Computed values

We ran DFT-HSE06 on a P dopant on a S site (PS) (site 2 of 2) in a sheet of CuNiS4 (1 in 24) and found that its vacuum work function is 5.29 eV.
When the (101) surface of Ti4NiZn in P4/mmm (11.4 Å film) is calculated with DFT-PBEsol, the vacuum work function is 3.29 eV.
We ran DFT-PBEsol on a thin film exposing the (010) face of NbW (about 11 Å thick ({100} on the underlying cubic axes)) and found that its vacuum work function is 4.02 eV.
We ran DFT-r2SCAN on a thin film exposing the (100) face of platinum silicide (PtSi) (about 8 Å thick) and found that its vacuum work function is 5.04 eV.
We ran DFT-HSE06 on a two-dimensional structure of ClS6Se17Zr12 and found that its vacuum work function is 5.20 eV.
When the (100) CoCu2Pt surface in I4/mmm (5.5 Å film) is calculated with MS-B86bl, the vacuum work function is 4.60 eV.
When a thin film exposing the (10-10) face of Co2Ga3RhZr3 (about 12 Å thick (on the ordered crystal's own axes), with Ni for the outermost Co) is calculated with optB88-vdW, the vacuum work function is 3.79 eV.
When the (11-20) Au2Sn3 surface in R-3c (10.9 Å film) is calculated with DFT-PBEsol, the vacuum work function is 4.27 eV.
We ran DFT-PBEsol on the (101) F8Fe2Mn surface in I-42m (8.7 Å film) (remark: not the ground state) and found that its vacuum work function is 6.84 eV.
We ran vdW-DF-cx on the (100) Ba8Ca surface in I4/mmm (12.8 Å film) and found that its vacuum work function is 0.52 eV.
We ran vdW-DF2 on neutral antisite Sn on the S sublattice (SnS) (next to 2 Mo and 1 W) in a sheet of MoS6SnW (27-atom cell) (remark: doubtful) and found that its vacuum work function is 5.37 eV.
When the (010) Cu2MnZn6 surface in C2/m (3.8 Å film) is calculated with HSE12 (remark: not the ground state), the vacuum work function is 3.97 eV.